With RPBE-D3//r2SCAN+rVV10, we obtain for atomic H adsorbed on amorphous Al2O3 with 7.2 OH per nm² (coverage 0.90 per nm²) (remark: not checked against measurements; a self-trapped state could be lower; one small patch, and a learned potential made the glass; the surface is metastable, as it has a lower form; a bond of the surface opens) a binding energy to the surface (negative if bound) of -0.20 eV and an E$_{ad}$ referenced to 0.5 H$_2$ of 2.09 eV.
With RPBE-D3//r2SCAN+rVV10, we obtain for N2H4 adsorbed on Si(100)-(2×1), with one Cl on each dimer atom (coverage 0.85 per nm², intact) (remark: not checked against measurements) a binding energy to the surface (negative if bound) of -0.16 eV.